At the transition-state theory on rev-vdW-DF2//r2SCAN+rVV10 level, methoxo(methyl)bis(methylcyclopentadienyl)hafnium adsorbed on W(110) (clean surface) (1.13 nm² cell, gas at 10 Pa) (remark: this method missed its lab check on desorption; crowded by its periodic images; the adsorbed molecule has a nearly broken bond) shows a log10 of the equilibrium fractional coverage by the intact molecule at 250 °C, ignoring reactions of 0.0.
At the transition-state theory on ωB97M-V//r2SCAN+rVV10 level, MoO2Cl2 adsorbed on a full inhibitor layer of benzenethiol (bound by PhSH + NH2* → C6H5S* + NH3; 3.4 per nm²) on amorphous Si3N4 surface with 4.3 NH2 nm⁻² and 4.3 NH nm⁻² (1.16 nm² cell, gas at 10 Pa) (remark: not checked against measurements; one patch of a glass that a learned potential made; the slab has a lower form; with estimated vibrations) shows a log10 of the equilibrium fractional coverage by the intact molecule at 400 °C, ignoring reactions of -8.5.
At the transition-state theory on rev-vdW-DF2//r2SCAN+rVV10 level, TaCl5 adsorbed on a full inhibitor layer of (dimethylamino)trimethylsilane (bound by SiMe3(NMe2) + H* → SiC3H9* + C2H7N; 2.8 per nm²), less one molecule per cell, on amorphous SiO2 with 4.1 OH/nm² (1.45 nm² cell, gas at 10 Pa) (remark: not checked against measurements; one patch of a glass that a learned potential made; the slab has a lower form; with estimated vibrations) shows a log10 of the equilibrium fractional coverage by the intact molecule at 400 °C, ignoring reactions of -8.9.
According to transition-state theory on rev-vdW-DF2//r2SCAN+rVV10, bis(ethylcyclopentadienyl)ruthenium adsorbed on a full inhibitor layer of N,N-dimethylaniline (bound by PhNMe2 → C8H10N* + ½ H2; 1.9 per nm²), less one molecule per cell, on Ru(0001) (clean surface) (1.57 nm² cell, gas at 10 Pa) (remark: not checked against measurements; with estimated vibrations) has a log10 of the equilibrium fractional coverage by the intact molecule at 250 °C, ignoring reactions of -6.8.
According to transition-state theory on rev-vdW-DF2//r2SCAN+rVV10, MoO2Cl2 adsorbed on a full inhibitor layer of CF3COOH (bound by CF3COOH → C2O2F3* + ½ H2; 5.6 per nm²) on bare TiN(100) (1.78 nm² cell, gas at 10 Pa) (remark: not checked against measurements; with estimated vibrations) has a log10 of the equilibrium fractional coverage by the intact molecule at 400 °C, ignoring reactions of -11.8.
According to transition-state theory on ωB97M-V//r2SCAN+rVV10, B2H6 adsorbed on amorphous Al2O3 with 7.2 OH/nm² (1.11 nm² cell, gas at 10 Pa) (remark: not checked against measurements; includes a surface proton's move; one patch of a glass that a learned potential made; the slab has a lower form) has a log10 of the equilibrium fractional coverage by the intact molecule at 250 °C, ignoring reactions of -6.2.